At the r2SCAN level, Cl on Se's site next to Li on Zn's site in zinc-blende ZnSe (F-43m) (charge 0) (remark: such values missed their lab check, which had only other elements) shows a Zn 2p ΔBE (initial state, defective minus perfect crystal, 3-atom average at 3.1 Å from the defect center) of 0.29 eV, a Se 3d ΔBE (initial state, defective minus perfect crystal, 3-atom average at 3.2 Å from the defect center) of -0.52 eV, a Zn 2p ΔBE (initial state, defective minus perfect crystal, 5-atom average at 4.2 Å from the defect center) of -0.11 eV, a Se 3d ΔBE (initial state, defective minus perfect crystal, 3-atom average at 4.9 Å from the defect center) of 0.15 eV and a Zn 2p ΔBE (initial state, defective minus perfect crystal, 2-atom average at 5.2 Å from the defect center) of -0.16 eV.

According to r2SCAN, the gallium-copper pair (GaZn–CuZn) in wurtzite zinc monoxide (net charge 0 e) (remark: such values missed their lab check, which had only other elements) has an initial-state Zn 2p core-level binding energy shift relative to the pristine crystal for an atom 4.3 Å from the defect center of 0.22 eV, an initial-state Zn 2p core-level binding energy shift relative to the pristine crystal for an atom 4.4 Å from the defect center of 0.22 eV, an initial-state Zn 2p core-level binding energy shift relative to the pristine crystal for an atom 4.5 Å from the defect center of 0.21 eV, an initial-state Zn 2p core-level binding energy shift relative to the pristine crystal for an atom 4.7 Å from the defect center of -0.10 eV and an initial-state Zn 2p core-level binding energy shift relative to the pristine crystal for an atom 5.1 Å from the defect center of 0.21 eV.